Simulation summary

At the r²SCAN level, neutral platinum on the magnesium site in Mg2Pt3Si (No. 166) (supercell of 24 atoms) shows an electronic density of states near the Fermi level (within about 0.4 eV) of 0.264 states/eV per atom.